{"formula": "methylated amorphous SiO2 with 2.8 Si-CH3/nm² and 1.4 OH/nm² (model of SiOCH)", "case": "reaction C-H* + RuO4 → C-(RuO4·H)* at a full inhibitor layer of butylphosphonic acid (bound by BuPO3H2 + OH* → PC4H10O3* + H2O; 0.7 per nm²), 1.45 nm² supercell", "xc": "r2SCAN+rVV10", "remark": "one patch of a glass that a learned potential made; the slab may have a lower form", "Bader partial charge on the reacting C atom in the transition-state structure [e]": -0.86, "Bader partial charge on the reacting H atom in the transition-state structure [e]": 0.42}
{"formula": "reaction Ir(cyclo[CCHCHCHCH])(C2H4)2* → Ir(C2H4)2* + cyclo[CCHCHCHCH]* on Si-terminated IrSi(011) (axes b < a < c)", "xc": "rev-vdW-DF2", "dTS(Ir-C), breaking bond [angstrom]": 3.46, "TS imaginary mode frequency with a frozen slab (absolute value) [cm⁻¹]": 22, "Bader charge on the adsorbate in the transition state (net) [e]": -1.80, "change in forward activation energy on including zero-point energy [eV]": -0.04}
{"formula": "TiN(100) (clean surface)", "case": "reaction Mo(NMe2)4 → C8H23MoN4* + H* (by C-H scission, on the surface's metal atoms; Mo(NMe2)4 = tetrakis(dimethylamido)molybdenum), 1.16 nm² supercell", "xc": "RPBE//r2SCAN+rVV10", "remark": "not checked against measurements; other bonds change too", "reaction energy with the products still adsorbed, referenced to the separated reactants [eV]": 0.38}
{"formula": "a-InGaZnO (In:Ga:Zn = 1:1:2)", "case": "O atom (bonded to 1 Ga and 3 Zn; 2.74 Å from the defect) at an O vacancy holding one H (charge +1; as H on metal; the missing O was bonded to 1 In and 2 Zn; nearest metals Zn at 1.8 Å, In at 2.0 Å, Zn at 2.8 Å, Zn at 2.9 Å and Zn at 3.0 Å)", "xc": "r²SCAN", "remark": "not checked against measurements; a learned potential made the glass; without the cell's charged background, about 0.2 eV higher per unit of positive charge; with the core hole its sign may differ", "O 1s BE shift (initial state only) vs. mean O BE of the defect-free film [eV]": 0.56, "initial-state ΔBE(O 1s) vs. the same atom without the defect [eV]": 0.20}